formula & symmetry & system & functional & remark & result & experiment \\
\hline
body-centered cubic Au & - & - & LDA & doubtful & mean density of states in a window of roughly ±0.2 eV centred on EF 0.276 states/eV per atom & - \\
Ir7Ni & C2/m & - & GGA-PBEsol & - & V/N 14 Å³/atom & - \\
NbZr3O8 & I4/mmm & - & r²SCAN & - & a 5.063 angstrom; cell length c 10.12 angstrom; mass per unit volume 6.331 g/cc; average distance from each atom to its closest neighbor 2.179 angstrom; shortest O nearest-neighbour distance 2.173 angstrom; distance from oxygen to the furthest atom in its first coordination sphere 2.199 angstrom & - \\
dhcp Pd & P63/mmc & - & SevenNet-l3i5 (machine-learned potential) & - & relative total energy (I4/mmm phase taken as zero) -48.36 meV per atom & - \\
HfZrN2 & C2/m & - & r²SCAN & - & V/N 12 Å³/atom & - \\
CoMnP & P-62m & - & GGA-PBEsol & - & net magnetization 1.0 Bohr magnetons per atom & CoMnP (Pnma): saturation moment per atom = 1 μB (approximate) \\
Ca2TiSnO6 & Pmm2 & at 8 GPa & GGA-PBE & - & calculated energy gap 2.8 eV & - \\
Pb7SSe3Te3 & Cm & - & LDA & - & calculated energy gap 0.5 eV & - \\
WSn3O8 & Pmmm & +1% (100) biaxial strain & GGA-PBEsol & - & mean density of states in a window of roughly ±0.4 eV centred on EF 0.297 states/eV per atom; E(ε) − E(0) 1.422 meV per atom; direction-averaged in-plane stress σip (positive for tension) 2.195 GPa & - \\
ScCdInO4 & Imma & +3% uniaxial deformation along [100] & MACE-MPA-0 (machine-learned potential) & - & E(ε) − E(0) 5.397 meV per atom; σ (uniaxial, tension positive) 4.120 GPa & - \\
marcasite FeS2 & - & -1% (001) biaxial strain & r²SCAN & - & average electron effective mass 1.57 m_0 & - \\
BiPO5 & Cc & - & MACE-MPA-0 (machine-learned potential) & - & V/N 15 Å³/atom & - \\
CsFeTe2 & C2/c & - & HSE & - & net magnetization 0.0 Bohr magnetons per atom & - \\
ordered Sr0.5Ba0.5HfO3 & P4/mmm & - & GGA-PBEsol & - & V/N 14 Å³/atom & - \\
C & Fd-3m & +1.5% biaxial strain in the (001) plane & GGA-PBEsol & - & static dielectric constant κ 6 & unstrained C (diamond, Fd-3m): static permittivity = 5.5 (298 K) \\
CdZnW2O8 & P2 & - & CHGNet 0.3.0 (machine-learned potential) & - & V/N 12 Å³/atom & - \\
W6RhPt & P4/mmm & +1% (001) biaxial strain & r²SCAN & - & V/N 16 Å³/atom & - \\
Al3PAsSb & Imm2 & - & rev-vdW-DF2 & - & calculated energy gap 1.2 eV & - \\
CaAl2ZrO6 & R32 & - & HSE & - & calculated energy gap 5.2 eV & - \\
PtCoFe6 & R-3m & - & EAM (force field) & without LO-TO splitting & top zone-centre optical mode 291 cm-1 & - \\
Fe5Co3 & C2/m & -2.4% (001) biaxial strain & MEAM (force field) & - & V/N 11 Å³/atom & - \\
ordered PbZr0.5Ti0.5O3 & Pmm2 & - & MACE-MPA-0 (machine-learned potential) & - & V/N 15 Å³/atom & - \\
CuPt-ordered In0.5Ga0.5As & R3m & +1% (0001) biaxial strain & GGA-PBE & - & E(ε) − E(0) 1.882 meV per atom; direction-averaged in-plane stress σip (positive for tension) 1.112 GPa & - \\
Gd3Pd7BC & P63/mmc & - & PBE+U & - & max. atomic spin moment ms 7.000 Bohr magnetons & - \\
SnPtS4 & P-3m1 & - & LDA & - & formation energy -0.6 eV/atom & - \\
Cd2MgMoO6 & I4/m & - & GGA-PBE & doubtful & hole effective mass mh* harmonically averaged over directions 3.798 m_0 & - \\
In2NP & P3m1 & - & r²SCAN & - & a 3.842 angstrom; cell length c 6.378 angstrom; mass per unit volume 5.592 g/cc; average distance from each atom to its closest neighbor 2.276 angstrom; shortest N nearest-neighbour distance 2.173 angstrom; distance from nitrogen to the furthest atom in its first coordination sphere 2.295 angstrom & - \\
IrRh2Sn & I4/mmm & +1.2% uniaxial deformation along [001] & GGA-PBE & - & mean density of states in a window of roughly ±0.2 eV centred on EF 1.259 states/eV per atom; mean Fermi velocity ⟨vF⟩ 2.068 10⁵ m/s; E(ε) − E(0) 1.396 meV per atom; σ (uniaxial, tension positive) 2.477 GPa & - \\
Sr2AgTlO4 & P4/mmm & - & AM05 & - & mean density of states in a window of roughly ±0.2 eV centred on EF 0.039 states/eV per atom & - \\
Cu4Ag2GaSn & Amm2 & +1% (010) biaxial strain & MACE-MPA-0 (machine-learned potential) & - & E(ε) − E(0) 0.397 meV per atom; direction-averaged in-plane stress σip (positive for tension) 0.424 GPa & - \\
Al2PAs & P-4m2 & - & GGA-PBEsol & - & c33 117.3 GPa; c44 55.12 GPa; Poisson's ratio (Hill) 0.273; theoretical Vickers hardness (Hv, empirical model) 6.413 GPa; polycrystalline P-wave velocity 6.661 km/s; polycrystalline shear wave velocity 3.723 km/s & - \\
TaZrN2 & P3m1 & - & MACE-MPA-0 (machine-learned potential) & doubtful: it relaxed to a cell whose proportions differ from the given one's by over 8% & formation energy -1.1 eV/atom & - \\